Calculated properties

Q: What does scalar-relativistic r2SCAN give for an isolated pair of neutral N and Xe atoms (lowest electronic state found, positive if the Xe end is positive)?
A: The electric dipole moment at an internuclear distance of 1.8 Å is 3.47 D, the electric dipole moment at an internuclear distance of 2 Å is 3.46 D, the electric dipole moment at an internuclear distance of 2.2 Å is 1.12 D, the electric dipole moment at an internuclear distance of 2.4 Å is 0.88 D, the electric dipole moment at an internuclear distance of 2.6 Å is 0.62 D and the electric dipole moment at an internuclear distance of 2.8 Å is 0.40 D.